Computed values

Task: estimate the PBEsol result for AgPd3Sc in #65.
Answer: electrical resistivity at 300 K 7.5 μΩ·cm